Q: What does r²SCAN+rVV10 give for the band of the O-H stretch of weakly hydrogen-bonded OH bonded to Mg and Si (one mode per cell) at the reacting site after the step Mg-O-H* + HfCl4 → Mg-O-HfCl3* + HCl (earlier: MgCp2 binds at O-H and loses Cp as CpH, then H2O replaces the grafted group's Cp with OH, releasing CpH) on α-cristobalite SiO₂(101) surface with 4.9 single silanol groups per nm² (simulation cell of 1.6 nm²) (remark: not checked against measurements; the product may have lower forms)?
A: The out-of-plane IR intensity per cell is 180 km/mol.

Task: estimate the PBEsol result for the band of the scissor of SiH2 bonded to C and Ge (one mode per cell) at the reacting site after the step SiH3CH3(g) → SiH2CH3* + H* (at the two atoms of one dimer (bare Si and bare Ge)) on bare Si(001)-2×1 (simulation cell of 2.4 nm²) (remark: not checked against measurements; the product may have lower forms).
Answer: out-of-plane IR intensity per cell 1.8 km/mol